| formula | space group | functional | remark | result |
|---|---|---|---|---|
| titanium dioxide (112) [I41/amd] on Ga2AsP(100) [P-4m2] [zincblende (110)], coincidence cell 3 | - | r2SCAN+rVV10 | - | work of separation 0.450 J/m²; shortest distance across 1.86 Å; interface dipole 0.0461 eV |
| Sc4CuBi2 | P-4m2 | r2SCAN+rVV10 | the magnetic order is undecided | magnetic moment 0.16 μB/atom |
| hexagonal Mo2GaN | No. 194 | r²SCAN | - | volume 12.7 Å³/atom |
| lithium bromide (100) [Fm-3m] on AgScSe2(10-10) [P-3m1], coincidence cell 3 | - | r2SCAN+rVV10 | - | work of separation 0.445 J/m²; shortest distance across 2.51 Å; interface dipole -1.04 eV |
| rock salt-type calcium oxide (001)–platinum(001) interface | - | r2SCAN+rVV10 | this method failed a lab check: a work of adhesion's change between two substrates | work of separation 1.24 J/m²; work of adhesion (at most twice the metal's surface energy) 1.24 J/m²; contact angle 120 degrees |
| Ti3In | Pm-3m | r²SCAN | - | shear modulus 42 GPa; Young's modulus 110 GPa |
| osmium on a-Al2O3 | - | r2SCAN with HSE06 band edges | a learned potential made the glass; doubtful | hole barrier 3.87 eV |
| lutetium oxide (110) [Ia-3] on zinc selenide (110) [F-43m] | - | r2SCAN+rVV10 | - | work of separation 0.701 J/m²; shortest distance across 1.93 Å; interface dipole -1.60 eV |
| β-Al0.5In0.25Ga1.25O3/β-Al1.5Ga0.5O3 on β-Al0.5Ga1.5O3(001) | - | a dielectric-dependent hybrid + spin-orbit coupling | this method failed a lab check: barrier for holes | hole barrier from the first layer into the second 0.370 eV |
| Hf5Si3(0001) [P63/mcm] on aluminum nitride (10-10) [P63mc], coincidence cell 2 | - | r2SCAN+rVV10 with HSE06 band edges | this method failed a lab check: a barrier's change between two metals on one substrate | electron barrier 2.11 eV; hole barrier 3.53 eV |
| lithium oxide (111) [Fm-3m] on calcium scandate (100) [Pnma] | - | r2SCAN+rVV10 | - | work of separation 0.952 J/m²; shortest distance across 1.84 Å; interface dipole -1.43 eV |
| iron diselenide (010) [Pnnm] on Zn2PN3(100) [Cmc21] | - | r2SCAN+rVV10 | - | work of separation 0.541 J/m²; shortest distance across 2.61 Å; interface dipole -0.0715 eV |